When a neutral Se vacancy defect (4-fold site) in CsCu4Se3 (P4/mmm) (relative to the pure elements, supercell of 32 atoms) is calculated with hybrid DFT (HSE06) (remark: doubtful: it includes the strain energy of another functional's geometry), the formation energy is 1.91 eV.
When the neutral H interstitial in Cu3BiS4 (I-42m) (relative to the pure elements, supercell of 32 atoms) is calculated with DFT-PBEsol, the formation energy is 0.10 eV.
We ran DFT (r2SCAN) on neutral antisite Co on the Re sublattice in double perovskite Ba2CoReO6 (relative to the pure elements, supercell of 40 atoms) (remark: not the ground state) and found that its formation energy is 2.49 eV.
When neutral antisite Se on the vanadium sublattice in MoVSe4 (Pmma) (relative to the pure elements, supercell of 24 atoms) is calculated with r²SCAN+rVV10 (remark: doubtful: it includes the strain energy of another functional's geometry), the formation energy is 4.37 eV.
When a neutral Rh vacancy in Fe4RhPt (F-43m) (24-atom cell, from the pure elements) is calculated with DFT (r2SCAN), the formation energy is 2.50 eV.
We ran hybrid DFT (HSE06) on a neutral Sb vacancy defect (site 2 of 8) in ordered In0.125Ga0.625Al0.25Sb (P1) (relative to the pure elements, supercell of 32 atoms) (remark: doubtful: it includes the strain energy of another functional's geometry) and found that its formation energy is 2.85 eV.
When neutral antisite Ti on the Pt sublattice (next to 6 Ni, 2 Pt and 4 Ti) in Ti2Pt3Ni3 (Pmmm) (relative to the pure elements, supercell of 32 atoms) is calculated with DFT (r2SCAN), the formation energy is 1.37 eV.
When a neutral Rh-on-Mn antisite in Ca2MnRh3 (R-3m) (36-atom cell, from the pure elements) is calculated with hybrid DFT (HSE06) (remark: doubtful: it includes the strain energy of another functional's geometry), the formation energy is 0.17 eV.
When neutral antisite Ni on the Sn sublattice in UNi4Sn (F-43m) (relative to the pure elements, supercell of 24 atoms) is calculated with DFT (LDA) (remark: doubtful: it includes the strain energy of another functional's geometry), the formation energy is -1.02 eV.
When neutral antisite Ga on the Ag sublattice in Ag3GaBi3S8 (R-3m) (relative to the pure elements, supercell of 30 atoms) is calculated with DFT-PBEsol, the formation energy is -0.97 eV.
When a neutral Nb vacancy defect in PtNb2S4Se2 (C2/m) (relative to the pure elements, supercell of 27 atoms) is calculated with PET-OMAD-S (machine-learned potential) (remark: doubtful: it includes the strain energy of another functional's geometry), the formation energy is 6.25 eV.
We ran DFT (r2SCAN) on a neutral As-on-In antisite (site 3 of 3) in In7AlAs8 (I-4m2) (32-atom cell, from the pure elements) (remark: doubtful: it includes the strain energy of another functional's geometry) and found that its formation energy is 2.05 eV.
We ran r²SCAN+SOC on the neutral H interstitial in Mg9InSn2 (P4/mmm) (relative to the pure elements, supercell of 24 atoms) (remark: doubtful: it includes the strain energy of another functional's geometry) and found that its formation energy is 0.18 eV.
When a neutral Cu vacancy defect in PtCu6 (R-3) (28-atom supercell, Cu-rich conditions) is calculated with DFT (r2SCAN), the formation energy is 1.13 eV.
When a neutral Ga self-interstitial in Hf2GaN (P63/mmc) (relative to the pure elements, supercell of 32 atoms) is calculated with DFT-PBEsol, the formation energy is 0.62 eV.
We ran hybrid DFT (HSE06) on a neutral Mg vacancy defect (site 1 of 2) in Mg2IrCuO6 (R3) (relative to the pure elements, supercell of 40 atoms) (remark: doubtful: it includes the strain energy of another functional's geometry) and found that its formation energy is 7.13 eV.
We ran DFT (LDA) on a neutral P vacancy (next to 1 Ag, 2 Hg and 1 P) in Ag5Hg4P8Cl5 (C2/m) (44-atom cell, from the pure elements) (remark: doubtful: it includes the strain energy of another functional's geometry) and found that its formation energy is 2.70 eV.
We ran vdW-DF-cx on a neutral Se vacancy defect (next to 2 Ti and 1 W) in W2TiMoSe8 (Pmm2) (relative to the pure elements, supercell of 24 atoms) (remark: doubtful: it includes the strain energy of another functional's geometry) and found that its formation energy is 2.24 eV.
When neutral antisite Sn on the Ga sublattice (site 3 of 4) in Ca2AgGa6Sn (P-4m2) (relative to the pure elements, supercell of 30 atoms) is calculated with optB88-vdW (remark: doubtful: it includes the strain energy of another functional's geometry), the formation energy is 1.11 eV.
When the neutral O interstitial in PtNi6Sn (P-6m2) (relative to the pure elements, supercell of 24 atoms) is calculated with DFT (r2SCAN), the formation energy is 0.99 eV.
We ran r²SCAN+SOC on a neutral Au vacancy defect (11-fold site) in Au4Ag7 (P-6m2) (33-atom supercell, Au-rich conditions) (remark: doubtful: it includes the strain energy of another functional's geometry) and found that its formation energy is 0.68 eV.
We ran hybrid DFT (HSE06) on a neutral Zn vacancy defect (site 1 of 3) in ordered Cd0.4Zn0.6S0.2Se0.8 (R3m) (relative to the pure elements, supercell of 30 atoms) (remark: doubtful: it includes the strain energy of another functional's geometry) and found that its formation energy is 4.42 eV.
We ran DFT-PBEsol on a neutral Nb vacancy defect (site 1 of 4) in Ta2Nb4C3 (Cm) (relative to the pure elements, supercell of 27 atoms) and found that its formation energy is 5.03 eV.
When neutral antisite Au on the Rh sublattice in La2Rh2Au (Cmmm) (relative to the pure elements, supercell of 25 atoms) is calculated with DFT (r2SCAN), the formation energy is -0.17 eV.
When neutral antisite Sn on the Te sublattice in Ag2ZnSnS2Te2 (Fmm2) (relative to the pure elements, supercell of 32 atoms) is calculated with DFT (LDA) (remark: doubtful: it includes the strain energy of another functional's geometry), the formation energy is 0.38 eV.
We ran hybrid DFT (HSE06) on a neutral K vacancy defect in K2HfPoO6 (Fm-3m) (relative to the pure elements, supercell of 30 atoms) (remark: doubtful: it includes the strain energy of another functional's geometry) and found that its formation energy is 5.61 eV.
When a neutral Cu-on-Rh antisite (next to 4 Al and 4 Cu) in Rh5CuAl4 (P4/mmm) (40-atom cell, from the pure elements) is calculated with vdW-DF2 (remark: doubtful: it includes the strain energy of another functional's geometry), the formation energy is 0.40 eV.
We ran MACE-MPA-0 (machine-learned potential) on a neutral Ni vacancy defect (next to 8 Al) in IrPt2Ni3Al6 (P4mm) (relative to the pure elements, supercell of 48 atoms) and found that its formation energy is 1.11 eV.
When a neutral Ti vacancy defect in Ti2NbAl9 (Immm) (relative to the pure elements, supercell of 36 atoms) is calculated with PET-OMAD-S (machine-learned potential), the formation energy is 2.42 eV.
When a neutral C interstitial in NiGe2 (Fm-3m) (24-atom cell, Ni-rich) is calculated with MACE-MPA-0 (machine-learned potential), the formation energy is 3.32 eV.
We ran DFT (r2SCAN) on a neutral Mn vacancy defect in MnFe2Ni (P-6m2) (relative to the pure elements, supercell of 36 atoms) and found that its formation energy is 1.33 eV.
When the neutral O interstitial in ordered Cd0.25Zn0.75S0.75Se0.25 (Cm) (relative to the pure elements, supercell of 32 atoms) is calculated with DFT-PBEsol, the formation energy is 0.04 eV.